First-principles data

orthorhombic Ti₄CN₃ (Pmmm, #47) | PET-OMAD-S (machine-learned potential) | volume: 9.4 Å³ per atom